{"formula": "zinc-blende SiGe", "sg": "F-43m", "case": "vacancy–P complex (V_{Si}–P_{Si}), ordered-alloy cell, N↑ − N↓ equivalent to 0 μB with defect charge +1 and 1 μB with defect charge 0", "xc": "HISS", "remark": "the same atoms are lower as another defect; the spin is unsure; a lower electronic state was found; the carrier changes its orbital on the way; from an extrapolated curve; such barriers missed their lab check, and real ones can be far lower", "classical hole capture barrier at charge 0 from the configuration coordinate diagram [eV]": 0.00}
{"formula": "cubic boron arsenide", "case": "H interstitial, M_tot = 0 μ_B at q = +1, M_tot = 1 μ_B at q = 0", "xc": "HISS", "remark": "from an extrapolated curve; such barriers missed their lab check, and real ones can be far lower", "classical electron-capture energy barrier from the crossing of the configuration-coordinate curves, initial charge +1 [eV]": 0.63}
{"formula": "4H-silicon carbide", "case": "Mg–Ge complex (Mg_{Si}–Ge_{Si}), Si(h) and Si(k) sites, total magnetization 2 μ_B (q = 0) and 1 μ_B (q = -1)", "xc": "HSE06 hybrid DFT", "remark": "the pair isn't bound at some charges; the carrier changes its orbital on the way; from an extrapolated curve; such barriers missed their lab check, and real ones can be far lower", "classical hole capture barrier at charge -1 from the configuration coordinate diagram [eV]": 0.14}
{"formula": "ZB gallium arsenide", "case": "F substitutional on As, M_tot = 1 μ_B at q = +1, M_tot = 0 μ_B at q = 0", "xc": "HSE06 hybrid DFT", "remark": "one charge is never the lowest (negative U); it has rearranged away from the named sites; one vibration describes it poorly; such barriers missed their lab check, and real ones can be far lower", "classical electron-capture energy barrier from the crossing of the configuration-coordinate curves, initial charge +1 [eV]": 0.06, "classical hole capture barrier at charge 0 from the configuration coordinate diagram [eV]": 0.13}
{"formula": "rutile (titanium dioxide)", "case": "Mn substitutional on Ti, M_tot = 3 μ_B at q = 0, M_tot = 4 μ_B at q = -1", "xc": "HSE06 hybrid DFT", "remark": "depends on the cell's size; such barriers missed their lab check, and real ones can be far lower", "classical electron-capture energy barrier from the crossing of the configuration-coordinate curves, initial charge 0 [eV]": 0.14, "non-radiative electron-capture barrier by Marcus theory, starting from charge state 0 [eV]": 0.11}
{"formula": "cubic indium oxide", "case": "Hg substitutional on In, In site, CN = 6 (O), d_avg = 2.19 Å, M = 0 μB (q = +1), 1 μB (q = 0)", "xc": "HISS", "remark": "a lower electronic state was found; the host also self-traps holes; such barriers missed their lab check, and real ones can be far lower", "classical hole capture barrier at charge 0 from the configuration coordinate diagram [eV]": 0.02, "Marcus barrier for valence-band hole capture by the 0 charge state [eV]": 0.00}
{"formula": "m-hafnium oxide", "case": "vacancy–Mg complex (V_{O}–Mg_{Hf}), 3-coordinate O site, mean O–Hf bond length 2.08 Å, spin-only moments 1 μB (charge -1) and 0 μB (charge -2), charge -2 in a higher-lying local minimum", "xc": "HISS", "remark": "such barriers missed their lab check, and real ones can be far lower", "classical electron-capture energy barrier from the crossing of the configuration-coordinate curves, initial charge -1 [eV]": 0.01, "non-radiative electron-capture barrier by Marcus theory, starting from charge state -1 [eV]": 0.02}
{"formula": "wurtzite gallium nitride", "sg": "P63mc", "case": "Sc–F complex (Sc_{Ga}–F_{N}), M_tot = 0 μ_B at q = +2, M_tot = 1 μ_B at q = +1", "xc": "HSE06 hybrid DFT", "remark": "one charge is never the lowest (negative U); one vibration describes it poorly; from an extrapolated curve; such barriers missed their lab check, and real ones can be far lower", "classical electron-capture energy barrier from the crossing of the configuration-coordinate curves, initial charge +2 [eV]": 0.16, "non-radiative electron-capture barrier by Marcus theory, starting from charge state +2 [eV]": 0.16, "Marcus barrier for valence-band hole capture by the +1 charge state [eV]": 0.31}